DFT results

r2SCAN-D4//PBE0-D3(BJ) gives the gas-phase reaction VCp2 + NH3 → VCp(NH2) + CpH (remark: not checked against measurements) a reaction enthalpy ΔH_r at T = 298 K of 189.0 kJ mol⁻¹. r2SCAN-D4//PBE0-D3(BJ) predicts that the gas-phase reaction Fe(C2Me2)(CO)4 → Fe(CO)4 + butyne (C2Me2: 2-butyne, butyne: 2-butyne) (remark: this method missed its lab check; a ground state's spin is unsure) has a bond dissociation enthalpy, ΔH_298 of 122.6 kJ mol⁻¹. rev-vdW-DF2 gives a 4-atom Mo cluster on hydroxylated monoclinic HfO2(-111), with 2.3 terminal OH and 2.3 bridging OH per nm² (without surface reaction) (remark: the same calculation in r2SCAN+rVV10 missed its lab check; rests on an intact structure that is metastable against reacting with the surface) an energy of the heaped or upright form less the flat-lying form of -0.15 eV. rev-vdW-DF2 gives the reaction of adsorbed SiF with adsorbed H to give adsorbed HF and adsorbed Si on the Si-terminated (110) surface of Mo3Si a d_TS(F-Si), breaking bond of 2.01 Å, a TS F···H distance (bond formation) of 1.18 Å, a ν‡ (magnitude of the imaginary frequency, fixed slab) of 1102 cm^-1, a q_Bader(ads) at the TS of -0.16 e and a ZPE difference between transition state and initial state of -0.11 eV.